formula  symmetry  method  result
Y5HfP6  C2/m  DFT (r2SCAN)  Y 4d electron count per atom (filled states) 2.0; Hf 5d electron count per atom (filled states) 2.8; P 3p electron count per atom (filled states) 4.0; occupied P 3p band centre relative to EF -3.01 eV
orthorhombic SiCl2 (silicon dichloride)  Pnma, orthorhombic  r2SCAN+rVV10  Si 3p electron count per atom (filled states) 2.3; Cl 3p electron count per atom (filled states) 5.3; barycentre of the filled part of the Cl 3p band referenced to the valence band edge Ev -3.43 eV
tetragonal La2Pt4ZnGe3  P-4m2, tetragonal  DFT (r2SCAN)  La 5d electron count per atom (filled states) 2.2; occupied La 5d band centre relative to EF -2.81 eV; La 4f electron count per atom (filled states) 0.2; occupied La 4f band centre relative to EF -2.20 eV; Pt 5d electron count per atom (filled states) 9.0; occupied Pt 5d band centre relative to EF -3.74 eV
monoclinic AgCO2 (silver oxalate)  P21/c, monoclinic  DFT (r2SCAN)  Ag 4d electron count per atom (filled states) 9.9; barycentre of the filled part of the Ag 4d band referenced to the valence band edge Ev -1.90 eV; C 2p electron count per atom (filled states) 1.9; barycentre of the filled part of the C 2p band referenced to the valence band edge Ev -7.37 eV; O 2p electron count per atom (filled states) 4.7; barycentre of the filled part of the O 2p band referenced to the valence band edge Ev -4.52 eV
LiMg2Ag  Fm-3m  DFT (r2SCAN)  Ag 4d electron count per atom (filled states) 9.9; occupied Ag 4d band centre relative to EF -5.25 eV
C22H13BrO3  P-1  r2SCAN+rVV10  Br 4p electron count per atom (filled states) 5.0; barycentre of the filled part of the Br 4p band referenced to the valence band edge Ev -2.31 eV
trigonal YbSnTeO6  P312, trigonal  DFT (r2SCAN)  Sn 5p electron count per atom (filled states) 0.9; occupied Sn 5p band centre relative to EF -7.28 eV; Te 5s electron count per atom (filled states) 0.9; occupied Te 5s band centre relative to EF -12.47 eV; Te 5p electron count per atom (filled states) 1.4; occupied Te 5p band centre relative to EF -8.63 eV
orthorhombic ZnSnO3 (zinc metastannate)  Pnma, orthorhombic  DFT (r2SCAN)  Zn 3d electron count per atom (filled states) 10; barycentre of the filled part of the Zn 3d band referenced to the valence band edge Ev -4.23 eV; Sn 5s electron count per atom (filled states) 0.6; barycentre of the filled part of the Sn 5s band referenced to the valence band edge Ev -6.49 eV; Sn 5p electron count per atom (filled states) 0.9; barycentre of the filled part of the Sn 5p band referenced to the valence band edge Ev -3.94 eV